Calculated properties

[r2SCAN+rVV10] O2 on the Ge(100)-(2×1):Cl surface, one Cl on every dimer atom, coverage 0.78 per nm², intact (remark: distant slab atoms move, so it may depend on the cell's size; at best metastable, as a reacted form is lower in r2SCAN+rVV10; a bond of the surface opens): min. d(O–Ge), adsorbate O to surface Ge = 1.78 angstrom, largest adsorption-induced change in O-O bond length = 0.333 angstrom